First-principles data

| crystal | case | method | remark | result |
|---|---|---|---|---|
| gaseous Zn(OtBu)2⁺ | doublet, cation of: bis(tert-butoxo)zinc | ωB97X-D3(BJ) | - | zero-point energy correction 6.807 eV |
| Si–N bond-breaking reaction between H3PO4 and Si(NH2)2-NH in the Si3N4 model ring Si(NH2)2NH(SiH2NH)2 under aqueous conditions | explicit solvation by 3 further H2O, 1 mol dm⁻³ etchant, by an associative mechanism | ωB97M-V/SMD//B3LYP-D4 | this method missed its lab check; ωB97M-V's Si-N barriers are far below those from measured etch rates | ΔG‡ at 25 °C (maximum rise in G from the reactants or any prior minimum) 13.8 kJ mol⁻¹; per-bond log10 TST rate (rate in s⁻¹) for 1 M etchant at T = 25 °C 10.4 |
| gaseous Rh(thd)(C2H4)2 | thd: 2,2,6,6-tetramethyl-3,5-heptanedionato | ωB97M-V//PBE0-D3(BJ) | - | ground-state spin multiplicity 1 |
| magnesium- and tin-codoped wurtzite GaN, with 8.33% and 8.33% of cation sites occupied, respectively | unstressed, disorder represented by a single Ga40Mg4Sn4N48 quasirandom cell | r²SCAN+rVV10 | - | mean in-plane Born effective charge of Ga (plane normal to c) 2.65 e; Z*_33(Ga), mean, with axis 3 along c 2.78 e; mean in-plane Born effective charge of Mg (plane normal to c) 1.86 e; Z*_33(Mg), mean, with axis 3 along c 2.02 e; mean in-plane Born effective charge of Sn (plane normal to c) 3.27 e; Z*_33(Sn), mean, with axis 3 along c 3.38 e |
| single oxygen vacancy co-decorated with H and F near the amorphous HfO2/amorphous InGa3Zn2O8 heterointerface | 0.7 angstroms inside the InGa3Zn2O8 (amorphous) from interface 1 | HISS | one site in one model; shallow levels aren't counted; the passivant doesn't stay bonded at the defect | stable charge state at the VBM of amorphous InGa3Zn2O8 2 e; stable charge state at the CBM of amorphous InGa3Zn2O8 0.00 e |
| aqueous scission of the indium–nitrogen bond in In(OH)F(H2O)-NHIn(OH)2(H2O) (a molecular model for InN) by HF in the presence of H3O⁺ | extra explicit H2O: 3, etchant: 1 mol/L, preassociated, pathway: metal binds incoming ligand first | ωB97M-V/SMD//B3LYP-D4 | this method missed its lab check; the metal has fewer neighbors than in many solids, so may react far more easily than its film; the metal may hold too few waters; ωB97M-V's barriers on metals are below measured ones; forms with a further bridge, which can be much lower, were left out | ΔG‡ at 25 °C (maximum rise in G from the reactants or any prior minimum) 82.1 kJ mol⁻¹; log₁₀(k_TST/s⁻¹) per bond (25 °C, [preassociated etchant] = 1 M) -1.6 |
| amorphous Al2O3 with 7.2 OH/nm² | Mo(CO)6 adsorbed on a full inhibitor layer of butylamine (bound by BuNH2 + OH* → C4H10N* + H2O; 3.6 per nm²), less one molecule per cell,, surface cell area 1.11 nm² | r²SCAN+rVV10 | not checked against measurements; one patch of a glass that a learned potential made; the slab has a lower form | non-dissociative adsorption energy (negative if bound) -0.67 eV |
| gaseous Y(EtCp) | name: (ethylcyclopentadienyl)yttrium | binary-encounter-Bethe (BEB) theory on Hartree-Fock orbitals with an ωB97M-V threshold | not checked against measurements; Hartree-Fock's electronic state may differ from DFT's; a ground state's spin is unsure | total ionisation cross section σ_ion for 50 eV electrons 21.4 Å²; total ionisation cross section σ_ion for 70 eV electrons 21.7 Å²; total ionisation cross section σ_ion for 100 eV electrons 20.5 Å²; total ionisation cross section σ_ion for 200 eV electrons 15.7 Å²; total ionisation cross section σ_ion for 500 eV electrons 9.06 Å²; total ionisation cross section σ_ion for 1000 eV electrons 5.45 Å² |
| amorphous InGaZnO_x (In/Ga/Zn molar ratio 5/1/3) | In atom (bonded to 5 O and 1 H; to 6 O without the defect; 1.99 Å from the defect) at an O vacancy holding two H (charge +2; as one H on metal and a hydroxyl; the missing O was bonded to 2 In and 1 Zn; nearest metals In at 2.0 Å, In at 2.1 Å, Zn at 2.3 Å, In at 3.2 Å and Zn at 3.3 Å) | HSE06 on r²SCAN geometries | such values missed their lab check, which had only other elements; a learned potential made the glass; the sign means little, as η is near 1 | ¹¹⁵In C_Q -112 MHz |
| calcium- and hafnium-codoped wurtzite AlN, with 16.7% and 16.7% of cation sites occupied, respectively | (0001) film, 0% biaxial strain, one Al32Ca8Hf8N48 SQS, single-domain | DFT (PBEsol) | the same calculation in r2SCAN+rVV10 missed its lab check | piezoelectric charge constant d33,f of a clamped film, perpendicular to the film plane 9.04 pm/V |
| surface reaction Al(CH3CH(CH2)CH3)2Cl(ads) → Al(CH3CH(CH2)CH3)2(ads) + Cl(ads) on Al3Sc(111) with mixed Al/Sc termination | - | rev-vdW-DF2 | this method missed its lab check; no saddle, as the path falls straight to the products | forward barrier on the proposed reaction coordinate, measured from the adsorbed reactant 0.16 eV; apparent barrier along the proposed path, referenced to the gas-phase reactant -1.75 eV |
| gaseous tris(dimethylamido)aluminium (Al(NMe2)3) | C atom (bonded to 3 H and N; one of 6 alike), isolated-molecule calculation | r²SCAN on r²SCAN+rVV10 geometries | - | ground-state q_Bader(C) 0.37 e; Bader charge on C in the core-hole state, including the charge of the hole -0.73 e |